compound  system  theory  remark  ⁶⁷Zn quadrupolar coupling constant C_Q [MHz]
reduced-density amorphous InGaZnO4 (ρ = 5.53 g cm⁻³)  Zn atom (bonded to 4 O; 3.12 Å from the defect) at an O vacancy (charge 0; the missing O was bonded to 2 In and 2 Zn; nearest metals In at 1.6 Å, In at 1.9 Å, Zn at 2.4 Å, Zn at 3.1 Å and Ga at 3.6 Å)  LAK on r2SCAN geometries  such values missed their lab check; a learned potential made the glass; the sign means little, as η is near 1  -25.7
amorphous oxide with a metal composition of In:Ga:Zn = 1:1:4  Zn atom (bonded to 4 O; to 5 O without the defect; 3.31 Å from the defect) at an O vacancy (charge +2; the missing O was bonded to 1 In, 1 Ga and 2 Zn; nearest metals Ga at 2.0 Å, Zn at 2.1 Å, Zn at 2.6 Å, In at 2.7 Å and Zn at 3.2 Å)  HSE06 on r2SCAN geometries  such values missed their lab check; a learned potential made the glass; includes a lasting rearrangement of the glass  30.6
amorphous oxide with a metal composition of In:Ga:Zn = 3:1:2  Zn atom (bonded to 4 O; 2.48 Å from the defect) at interstitial H (charge -1; as H on metal; nearest metals In at 1.7 Å, Zn at 2.4 Å, Zn at 2.4 Å, Zn at 2.5 Å and In at 2.8 Å)  LAK on r2SCAN geometries  such values missed their lab check; a learned potential made the glass; usually not the lowest form at this charge  22.1